Simulation summary

When H-decorated O vacancy near the interface of amorphous La$_2$O$_3$ on amorphous SiO$_2$ (6.0 Å into the amorphous SiO2 from interface 1) is calculated with HISS (remark: one site in one model; includes a wider rearrangement of the stack; the same calculation in HSE06 missed its lab check), the +1/0 CTL referenced to the VBM of amorphous La$_2$O$_3$ is 3.08 eV and the 0/-1 CTL referenced to the VBM of amorphous La$_2$O$_3$ is 4.05 eV. When oxygen vacancy near the a-La$_2$O$_3$/a-HfO$_2$ interface (4.3 Å into the amorphous HfO2 from interface 1, at a site bonded to 3 Hf) is calculated with HSE06 hybrid DFT (remark: one site in one model; a nearby site is lower; a lower state of another sort isn't counted; includes a wider rearrangement of the stack; a lower structure may be missing; this method missed its lab check), the +2/+1 CTL referenced to the VBM of amorphous La$_2$O$_3$ is 2.51 eV, the E$_C$ − E$_t$ (+2/+1, a-La$_2$O$_3$) is 2.21 eV, the +2/+1 CTL referenced to the VBM of amorphous HfO$_2$ is 3.19 eV and the E$_C$ − E$_t$ (+2/+1, a-HfO$_2$) is 2.37 eV.